Calculations on electron carriers in In₃AsP₂ in Cc with r²SCAN + spin-orbit coupling yield a highest power factor normalised by the relaxation time at 300 K of 0.90 ×10¹⁰ W/(m K² s), a highest power factor normalised by the relaxation time at 600 K of 2.5 ×10¹⁰ W/(m K² s) and a highest power factor normalised by the relaxation time at 900 K of 4.7 ×10¹⁰ W/(m K² s). Calculations on electron carriers in SeO₂ in P2₁2₁2₁ with r²SCAN + spin-orbit coupling yield a highest power factor normalised by the relaxation time at 300 K of 20 ×10¹⁰ W/(m K² s), a highest power factor normalised by the relaxation time at 600 K of 46 ×10¹⁰ W/(m K² s) and a highest power factor normalised by the relaxation time at 900 K of 60 ×10¹⁰ W/(m K² s).